* sapphire (alumina), interstitial iron (Fe_{i}): DFT (r2SCAN) (remark: a lower state may be missing) on-site magnetic moment of Fe in the +4 charge state, integrated over the PAW sphere 1.75 μ_B, on-site magnetic moment of Fe in the +3 charge state, integrated over the PAW sphere 0.95 μ_B, on-site magnetic moment of Fe in the +1 charge state, integrated over the PAW sphere 2.75 μ_B, on-site magnetic moment of Fe in the 0 charge state, integrated over the PAW sphere 1.93 μ_B, on-site magnetic moment of Fe in the -2 charge state, integrated over the PAW sphere 1.92 μ_B
* ordered Ga0.125Al0.875N (Cm), substitutional iron on the gallium site (Fe_{Ga}), alloy with ordered site occupancies: DFT (r2SCAN) on-site magnetic moment of Fe in the 0 charge state, integrated over the PAW sphere 3.89 μ_B, on-site magnetic moment of Fe in the -1 charge state, integrated over the PAW sphere 3.42 μ_B
* 2H-tungsten diselenide (P6_3/mmc), substitutional iron on the tungsten site (Fe_{W}): r2SCAN+rVV10 on-site magnetic moment of Fe in the -2 charge state, integrated over the PAW sphere 2.86 μ_B, on-site magnetic moment of Fe in the -3 charge state, integrated over the PAW sphere 3.37 μ_B
* aluminum nitride (AlN), substitutional iron on the aluminum site (Fe_{Al}): DFT (r2SCAN) on-site magnetic moment of Fe in the 0 charge state, integrated over the PAW sphere 3.90 μ_B, on-site magnetic moment of Fe in the -1 charge state, integrated over the PAW sphere 3.42 μ_B
* B4C (Cm), interstitial Fe: DFT (r2SCAN) (remark: a lower state may be missing) on-site magnetic moment of Fe in the -1 charge state, integrated over the PAW sphere 1.02 μ_B